Within PBEsol on r2SCAN geometries, dissolved Ag in AlOs (Pm-3m, No. 221) (chemical potentials bounded by the elemental phases or spontaneous vacancy formation, competing compounds not considered) (remark: the same calculation in r2SCAN missed its lab check; this route is in doubt) is found to have an activation energy for Os-vacancy-mediated diffusion at equilibrium under Os-rich conditions, referenced to the most stable site of 4.31 eV, an equilibrium activation energy for diffusion by the Al vacancy mechanism, relative to its most stable site (Os-rich limit) of 7.17 eV, an equilibrium activation energy for diffusion by the Os vacancy mechanism, relative to its most stable site (Al-rich limit) of 3.60 eV and an activation energy for Al-vacancy-mediated diffusion at equilibrium under Al-rich conditions, referenced to the most stable site of 9.29 eV.